First-principles data

## bare RuAl(110), recoil ejection of Al from the surface, kick along the outward normal to the Al atom, which has 6 Al-Ru and 4 Al-Al bonds to the surface and lies 0.01 Å below the highest atom, 1.00 nm² cell at 0 K, one trajectory after a recoil of 7.821 eV
r2SCAN molecular dynamics results
maximum attractive force on the departing Al atom: 2.62 eV/Å
Al rise at F_max: 1.52 Å
trajectory angle to the surface normal upon detachment of the aluminum: 0 °
lateral translational energy of Al upon detachment from the surface: 0.00 eV
slab KE as Al clears the surface: 0.22 eV
largest displacement of any substrate atom when the aluminum atom breaks free of the surface: 0.17 Å

## clean (110) surface of aluminum, recoil ejection of Al from the surface, primary knock-on atom: outermost Al with 7 Al–Al bonds to the surface, 4.102 eV along the outward normal, 0.90 nm² simulation cell, 0 K, one trajectory
r2SCAN molecular dynamics results
maximum attractive force on the departing Al atom: 1.20 eV/Å
Al rise at F_max: 0.70 Å
trajectory angle to the surface normal upon detachment of the aluminum: 0 °
lateral translational energy of Al upon detachment from the surface: 0.00 eV
slab KE as Al clears the surface: 0.06 eV
largest displacement of any substrate atom when the aluminum atom breaks free of the surface: 0.23 Å